Task: estimate the r²SCAN+rVV10 result for a gain peak (mostly the symmetric Si-H stretch of SiH3 bonded to Ge) in the infrared difference spectrum (after less before, reacting groups only, field normal to the surface, 20 cm-1 line width) of the step SiH3CH3(g) → SiH3* + CH3* (at the two atoms of one dimer (bare Ge and bare Ge)) on Si(001)-(2×1) surface terminated with hydrogen except at the reaction site (2.4 nm² cell) (remark: not checked against measurements; this method's intensities are noisy on Si and Ge, and weak ones by twofold or more; the product may have lower forms).
Answer: IR intensity gain per cell, expressed as a single line of equal peak height 34 km/mol

Task: estimate the r²SCAN+rVV10 result for a gain peak (mostly the umbrella of CH3 bonded to C) in the infrared difference spectrum (after less before, reacting groups only, field normal to the surface, 20 cm-1 line width) of the step O-H* + Hf(MeCp)2Me(OMe) → O-Hf(MeCp)2(OMe)* + CH4 on α-cristobalite SiO2(101) with 4.9 single silanols per nm² (1.6 nm² cell) (remark: not checked against measurements; the product may have lower forms).
Answer: IR intensity gain per cell, expressed as a single line of equal peak height 1.9 km/mol